Computed values

PBEsol ΔSCF on r2SCAN+rVV10 geometries gives a C atom (bonded to 2 O and C, and to O of the surface) of intact adsorbed CF3COOH on hydroxylated monoclinic ZrO2(-111), with 4.5 bridging OH per nm² (coverage 0.75 per nm²) (remark: not checked against measurements; at best metastable, as a reacted form is lower; a bond of the surface opens) a C 1s binding energy minus that of C bonded to 2 O and C in gaseous CF3COOH of -2.21 eV.
RPBE ΔSCF on r2SCAN+rVV10 geometries gives a C atom (in C2H5O; bonded to 2 H, O and C) of reacted EtOH (split into C2H5O (on Ta) and H (on Ta)) on bare θ-TaN(0001), ending in Ta (coverage 1.12 per nm²) (remark: not checked against measurements; the surface is metastable, as it has a lower form; other products may be lower) a core-level C 1s binding-energy shift (relative to C bonded to 2 H, O and C in gaseous EtOH, after adding the adsorbate-free surface's work function) of -0.86 eV.